Simulation summary

formula & symmetry & method & result & experiment \\
\hline
TbZnGe & P6$_{3}$/mmc & r²SCAN+rVV10 & crystallographic density D$_{x}$ 8.27 g/cm3; energy above the convex hull of competing phases -72 meV/atom; electronic density of states at the Fermi level N(E$_{F}$) 0.17 per eV per atom & - \\
Ba2S3 & I41md & vdW-DF-cx & crystallographic density D$_{x}$ 4.45 g/cm3; energy above the convex hull of competing phases 32 meV/atom & density = 4.13 g/cm³ (single crystal, X-ray density, X-ray diffraction) \\
Rh$_{3}$Te$_{4}$ & C2/m & r²SCAN+rVV10 & crystallographic density D$_{x}$ 8.89 g/cm3; energy above the convex hull of competing phases 3 meV/atom; crystal binding energy relative to isolated atoms 4.36 eV atom⁻¹; electronic density of states at the Fermi level N(E$_{F}$) 0.41 per eV per atom & - \\
Th$_{3}$Co$_{2}$Si$_{3}$ & Cmcm & DFT (r2SCAN) & crystallographic density D$_{x}$ 9.14 g/cm3; energy above the convex hull of competing phases 38 meV/atom; crystal binding energy relative to isolated atoms 5.82 eV atom⁻¹; electronic density of states at the Fermi level N(E$_{F}$) 0.75 per eV per atom & - \\